Task: estimate the HSE06 on r2SCAN geometries result for an H atom (neighbours Ga at 1.60 Å (which has 3 O), In at 2.19 Å (4 O); nearest O at 2.56 and 2.74 Å) at an O vacancy holding two H (charge 0; as two H on metals; the missing O was bonded to 1 In, 1 Ga and 1 Zn; nearest metals Ga at 1.8 Å, Zn at 2.2 Å, In at 2.3 Å, Zn at 2.8 Å and Ga at 3.6 Å) in InGaZnO4 in the amorphous state (remark: such values missed their lab check, which had only other elements; a learned potential made the glass; includes a lasting rearrangement of the glass).
Answer: NQCC C_Q for ²H 0.072 MHz and asymmetry parameter η of the electric field gradient tensor 0.23